Simulation summary

At the r²SCAN level, an O atom (bonded to 3 Ga and 1 Zn; 3.90 Å from the defect) at interstitial H (charge +1; as a hydroxyl; nearest metals Zn at 2.3 Å, Zn at 2.4 Å, In at 2.5 Å, Ga at 2.7 Å and Ga at 3.4 Å) in amorphous InGaZnO4 of low density (5.53 g/cm³) (remark: such values missed their lab check; a learned potential made the glass) shows a nuclear quadrupole coupling constant C_Q of ¹⁷O of 2.74 MHz and a η (EFG) of 0.40.